First-principles data

| formula | symmetry | case | functional | cleaving energy [J/m²] |
|---|---|---|---|---|
| CdI2-type HfS2 | - | nanosheet, 4 layers thick | LDA | 0.2 |
| SnPS3 | R-3 | nanosheet, 1 layer thick | rev-vdW-DF2 | 0.3 |